First-principles data

r2SCAN+rVV10 run on wurtzite-phase Al₀.₆₇Sc₀.₃₃N(0001) layer between two aluminum (111) contacts held at the same potential, 8 cation planes thick, ordered alloy with zigzag chains of the rarer cation, fcc Al strained to fit the film, abrupt single-domain model, with 1 N added for each outermost cation at its top interface, polarized away from the top interface (remark: not checked against measurements; an electrode reconstructed; an electrode reconstructed in the reference capacitor; includes any change in the interface's reconstruction) finished: ΔE vs. the stoichiometric interface (ref. N₂, 0 K, uncorrected) = -3.02 eV per N added
PBEsol on r2SCAN+rVV10 geometries run on wurtzite-type Al₀.₆₇Sc₀.₃₃N(0001) capacitor with Ti-terminated TiN(111) electrodes at zero bias, 8 cation planes thick, ordered alloy with zigzag chains of the rarer cation, rock-salt TiN strained to fit the film, single domain, with 1/3 N added for each outermost cation at its top interface, polarized away from the top interface (remark: not checked against measurements; the electrode is strained by up to 5.6%; an interface reacted; includes any change in the interface's reconstruction) finished: ΔE vs. the stoichiometric interface (ref. N₂, 0 K, uncorrected) = -1.06 eV per N added
RPBE on r2SCAN+rVV10 geometries run on zero-bias MIM junction of FE Hf₀.₅Zr₀.₅O₂(001) (Pca2_1) with Mo(110) on both sides, 8 cation layers, chemically ordered alloy, body-centered cubic Mo strained into lattice match with the film, sharp-interface monodomain model, P relative to Fm-3m fluorite, top-interface N excess of 1/2 per terminating cation, polarized from bottom to top (remark: not checked against measurements; includes any change in the interface's reconstruction) finished: ΔE vs. the stoichiometric interface (ref. N₂, 0 K, uncorrected) = -1.55 eV per N added
LDA on r2SCAN+rVV10 geometries run on ferroelectric Pca2_1 Hf₀.₅Zr₀.₅O₂(001) film sandwiched between Ti-terminated TiN(111) electrodes under short-circuit conditions, cation-ordered alloy, 8 cation planes thick, rocksalt TiN coherently strained to the film, sharp interfaces, no domain walls, P with respect to cubic fluorite, nitrogen excess of 1/2 per outermost cation at the upper interface, P away from that interface (remark: not checked against measurements; the film became distorted at an interface; the reference film became distorted at an interface; includes any change in the interface's reconstruction) finished: ΔE vs. the stoichiometric interface (ref. N₂, 0 K, uncorrected) = -3.88 eV per N added
PBEsol with a finer k-mesh on r2SCAN+rVV10 geometries run on a shorted capacitor of wurtzite Al0.67Sc0.33N (0001) between Mo(110) electrodes, 8 cation planes thick, ordered alloy with zigzag chains of the rarer cation, bcc Mo strained to fit the film, abrupt single-domain model, with 1 N added for each outermost cation at its top interface, polarized away from the top interface (remark: not checked against measurements; an electrode reconstructed; includes any change in the interface's reconstruction) finished: ΔE vs. the stoichiometric interface (ref. N₂, 0 K, uncorrected) = -0.73 eV per N added
r2SCAN+rVV10 run on zero-bias MIM junction of FE Hf₀.₅Zr₀.₅O₂(111) (Pca2_1) with Ru(0001) on both sides, thickness: 6 cation planes, alloy: ordered, electrodes: hcp Ru strained to the film, model: abrupt single-domain, P reference: cubic fluorite, top interface: +1/2 N per outermost cation, P direction: bottom to top (remark: not checked against measurements; includes any change in the interface's reconstruction) finished: ΔE vs. the stoichiometric interface (ref. N₂, 0 K, uncorrected) = -1.15 eV per N added
PBEsol on r2SCAN+rVV10 geometries run on a shorted capacitor of wurtzite Al0.67Sc0.33N (0001) between Pt(111) electrodes, 8 cation planes thick, ordered alloy with zigzag chains of the rarer cation, fcc Pt strained to fit the film, abrupt single-domain model, with 2/3 N added for each outermost cation at its top interface, polarized toward the top interface (remark: not checked against measurements; includes any change in the interface's reconstruction) finished: ΔE vs. the stoichiometric interface (ref. N₂, 0 K, uncorrected) = 0.50 eV per N added